First-principles data

compound & symmetry & method & E$_f$ [eV/atom] & experiment \\
\hline
monoclinic CaAcAgTe$_3$ & P2$_1$/m & r2SCAN+rVV10 & -1.5 & - \\
Zr6WGa2 & P-62m & r²SCAN & -0.3 & - \\
Ba5Ti4MoO15 & Cmmm & r2SCAN+U & -3.3 & - \\
tetragonal CoGa$_2$ & I4/mmm & r²SCAN & -0.1 & - \\
monoclinic cadmium(II) hydroxide (Cd(OH)$_2$) & Cm & r²SCAN & -1.2 & Cd(OH)2 (hexagonal, P-3m1): formation enthalpy = -561 kJ/mol (298 K) \\
triclinic Li$_6$Pu$_2$O$_7$ & P$\bar{1}$ & r²SCAN & -2.6 & - \\
trigonal LiAgNpBr$_6$ & P$\bar{3}$1c & r2SCAN+U & -1.4 & - \\
NaIr(SO4)2 & C2/m & r²SCAN & -1.4 & - \\
monoclinic germania (GeO$_2$) & C2/c & r²SCAN & -1.7 & GeO2 (phase not stated): formation enthalpy = -580 kJ/mol (298 K) \\
tetragonal Sr$_2$PtAu$_3$In$_4$ & P$\bar{4}$m2 & r²SCAN & -0.7 & - \\
CsSrNp2O7 & P4/mmm & r²SCAN & -3.1 & - \\
monoclinic Hg$_2$BrF & Cm & r2SCAN+rVV10 & -0.9 & - \\
tetragonal CaLa$_2$GaO & P4/mmm & r²SCAN & -1.5 & - \\
monoclinic Fr$_2$GaAlSe$_4$ & C2 & r2SCAN+rVV10 & -1.2 & - \\
MgInGe & P-62m & r²SCAN & -0.1 & - \\
orthorhombic Y$_5$IrPd$_2$ & Pbam & r²SCAN & -0.7 & - \\
Ni3Pt12Cu & P4/mmm & r²SCAN & -0.1 & - \\
tetragonal Ba$_2$CoAuN & P4/mmm & r²SCAN & -0.6 & - \\
monoclinic YCuSnTe$_3$ & P2$_1$/m & r2SCAN+rVV10 & -0.8 & - \\
orthorhombic CeAgPa$_2$O$_8$ & F222 & r²SCAN & -3.2 & - \\
rhombohedral Sc$_8$PSe$_3$S$_4$ & R$\bar{3}$m & r²SCAN & -2.0 & - \\
tetragonal Ti$_3$CrCo$_2$ & P4/mmm & r²SCAN & -0.2 & - \\
triclinic C$_8$H$_8$Cl$_3$N$_3$O$_4$S$_2$ & P$\bar{1}$ & r2SCAN+rVV10 & -0.3 & - \\
orthorhombic TlMoO$_2$(PO$_4$) & Fddd & r²SCAN & -2.1 & - \\
RbTl2PuF6 & P21/c & r2SCAN+U & -3.0 & - \\
monoclinic Li$_2$AuNpO$_6$ & C2/m & r²SCAN & -2.0 & - \\
Co3RhSe8 & C2/m & r2SCAN+rVV10 & -0.3 & - \\
monoclinic HfPd$_8$Zn$_2$ & C2/m & r²SCAN & -0.5 & - \\
rhombohedral LZC (Li$_2$ZrCl$_6$) & R$\bar{3}$ & r2SCAN+rVV10 & -2.2 & - \\
tetragonal Ba$_4$Au$_3$Bi & I4/mmm & r²SCAN & -0.9 & - \\
Ag3NpCl8 & R-3m & r2SCAN+rVV10 & -1.3 & - \\
rhombohedral CaLa$_3$Pd$_8$ & R3m & r²SCAN & -0.8 & - \\